## Ti6CoCuRh4 (I4/mmm, tetragonal)
PET-OMat-S (machine-learned potential) results
remark: doubtful: the cell and its end members may not have kept one structure
mixing energy relative to Ti3CoRh2 and Ti3CuRh2 in the P4/mmm structure: 11.86 meV atom⁻¹